Calculated properties

a trigonal TiMo₃Ga₂C₂(11-20) slab (P3m1) (7.6 Å film) was studied in LDA, where its work function equals 4.18 eV.